When a substitutional Pt impurity at the Ni site (Pt_Ni) in ScNi6Si6 [P6/mmm] (16.7% Pt) is calculated with OFR2, the electronic density of states near the Fermi level (within about 0.4 eV) is 0.452 states/eV per atom.

We ran HISS on a substitutional N impurity at the S site (N_S) (5-fold site) in RhCo8S8 [I4/mmm] (1 in 16) (remark: doubtful: the cell isn't fully relaxed) and found that its electronic density of states near the Fermi level (within about 0.4 eV) is 0.110 states/eV per atom.

When a substitutional Au impurity at the Zn site (Au_Zn) in Ti2ZnSb3 [P-4m2] (1 in 4) is calculated with r2SCAN, the electronic density of states near the Fermi level (within about 0.4 eV) is 0.624 states/eV per atom.

When a neutral Pd antisite on the Cu site (Pd_Cu) (site 3 of 7) in Pd3Cu13 [Amm2] (32-atom cell) is calculated with LDA, the electronic density of states near the Fermi level (within about 0.4 eV) is 0.320 states/eV per atom.

When bcc Cr is calculated with AM05, the electronic density of states near the Fermi level (within about 0.4 eV) is 0.785 states/eV per atom.

We ran HSE06 on a neutral Rh antisite on the Al site (Rh_Al) (next to 6 Al, 3 Co, 1 Cu and 1 Rh) in RhCoCu2Al6 [P3m1] (30-atom cell) and found that its electronic density of states near the Fermi level (within about 0.4 eV) is 0.331 states/eV per atom.

We ran rev-vdW-DF2 on HfZr4Se7Te3 [P3m1] and found that its electronic density of states near the Fermi level (within about 0.4 eV) is 0.245 states/eV per atom.

When Sc2Mn3Al [R-3m] is calculated with mBEEF, the electronic density of states near the Fermi level (within about 0.4 eV) is 0.805 states/eV per atom.

We ran r2SCAN+rVV10 on a neutral Ir vacancy (V_Ir) in IrCuAl6 [P4/mmm] (32-atom cell) and found that its electronic density of states near the Fermi level (within about 0.4 eV) is 0.347 states/eV per atom.

When Ca2NbPt3Ge4 [P-4m2] is calculated with HSE06, the electronic density of states near the Fermi level (within about 0.4 eV) is 0.342 states/eV per atom.

We ran r2SCAN on a substitutional Cl impurity at the B site (Cl_B) (next to 2 B) in Mo3NiB3 [Cmcm] (1 in 18) and found that its electronic density of states near the Fermi level (within about 0.4 eV) is 0.429 states/eV per atom.

When a substitutional P impurity at the N site (P_N) in Zr2InN MAX phase (12.5% P) is calculated with PBEsol, the electronic density of states near the Fermi level (within about 0.4 eV) is 0.410 states/eV per atom.